Calculated properties

tungsten(IV) selenide, Se PKA, 2H polytype (3 W neighbours), 150-atom box at 0 K on the r2SCAN+rVV10 lattice, knock-on aimed ~3° off one bond, into its partner, 3° from head-on at a bonded neighbour, 46° from the c axis, clearing the W atom 2.5 Å ahead by 0.1 Å by r²SCAN molecular dynamics -> maximum kinetic energy of any atom other than the PKA at a recoil energy of 32.6 eV 21.1 eV, maximum kinetic energy of any atom other than the PKA at a recoil energy of 35.7 eV 23.5 eV
gallium monophosphide in F4̄3m, cubic, Ga PKA, T = 0 K, 144 atoms, CN = 4 (P), initial velocity along [-1 -0.72 0.65], 11° off the PKA→bonded neighbor vector, impact parameter b = 0.5 Å to P 2.3 Å ahead by r²SCAN molecular dynamics -> maximum kinetic energy of any atom other than the PKA at a recoil energy of 17.2 eV 10.1 eV, maximum kinetic energy of any atom other than the PKA at a recoil energy of 18.8 eV 11.2 eV, maximum kinetic energy of any atom other than the PKA at a recoil energy of 20.6 eV 12.4 eV